cubic Ni4TiSiO8 in F-43m, cubic (on the lattice of Ni4TiGeO8) was studied in RPBE, where its largest spin moment on one atom equals 1.567 μB. orthorhombic iron cobalt lead carbide Fe3Co3Pb2C2 in Pmmm, orthorhombic (+1% biaxial strain in the (100) plane) was studied in PBEsol, where its lattice constant a equals 3.823 Å, its lattice constant b equals 3.902 Å, its lattice constant c equals 7.812 Å, its density equals 11.15 g/cm³, its mean distance to the nearest neighbour equals 2.089 Å and its shortest distance from Fe to its first shell of neighbours equals 1.911 Å. Within WC, tetragonal magnesium cadmium zinc selenide MgCd2ZnSe4 in I-4, tetragonal is found to have a hole mass (harmonic mean over directions) of 0.259 m_e. Within GW (G0W0 from PBE), rhombohedral ordered AlP0.5As0.5 in R3m, rhombohedral (+1% biaxial strain in the (0001) plane, other dimensions held) is found to have a calculated smallest direct gap of 2.958 eV.